First-principles data

Formula, Symmetry, System, Theory, Electronic DOS in a window of about ±0.2 eV centered on the Fermi energy [states/eV per atom], Mean carrier speed at the Fermi energy [10⁵ m/s], Spin polarization P close to the Fermi level [%], Maximum local spin moment [μ_B], measured
Mn3Si, "Pm-3m, No. 221", on the lattice of Mn3Ge, AM05, 1.210, 1.431, -47.87, 2.388, "unstrained Mn3Si (DO3, Fm-3m): ordered moment = 1.7 μB (for Mn, B site, neutron diffraction)"